Computed values

| formula | theory | remark | result |
|---|---|---|---|
| W adatom at a close-packed Ta(110) step | transition-state theory on r2SCAN+rVV10 with PBEsol's prefactor | this method missed its lab check on barriers; the program warned about an electronic state; the slab's magnetism may be an artefact; the prefactor is assumed, and may be tenfold off | rate per path of descending the step by exchange (25 °C) 1.9e+08 s⁻¹; rate per path of descending the step by exchange (100 °C) 1.2e+09 s⁻¹; rate per path of descending the step by exchange (250 °C) 9.9e+09 s⁻¹; rate per path of descending the step by exchange (400 °C) 3.2e+10 s⁻¹ |
| isolated Cr adatom at the B-type step (triangular microfacet) on Pd(111) | transition-state theory on PBEsol | the same calculation in r2SCAN+rVV10 missed its lab check on barriers; the adatom is metastable, as it's lower once it enters or rearranges the surface; the prefactor is assumed, and may be tenfold off; only a scale, as the barrier is under 3 kT | rate per path of descending the step by exchange (400 °C) 2.1e+11 s⁻¹ |
| a single Zn adatom at an A step (with a square microfacet) of Ag(111) | transition-state theory on r2SCAN+rVV10 | this method missed its lab check on barriers; the prefactor is assumed, and may be tenfold off | rate per path of descending the step by exchange (25 °C) 4.5e+08 s⁻¹; rate per path of descending the step by exchange (100 °C) 2.3e+09 s⁻¹; rate per path of descending the step by exchange (250 °C) 1.5e+10 s⁻¹; rate per path of descending the step by exchange (400 °C) 4.2e+10 s⁻¹ |
| Ta adatom at a close-packed Pt(100) step | transition-state theory on PBEsol with r2SCAN+rVV10's prefactor | the same calculation in r2SCAN+rVV10 missed its lab check on barriers; the adatom is metastable, as it's lower once it enters or rearranges the surface; the prefactor is assumed, and may be tenfold off | rate per path of descending the step by exchange (25 °C) 9.4e+08 s⁻¹; rate per path of descending the step by exchange (100 °C) 4.7e+09 s⁻¹; rate per path of descending the step by exchange (250 °C) 2.9e+10 s⁻¹; rate per path of descending the step by exchange (400 °C) 8e+10 s⁻¹ |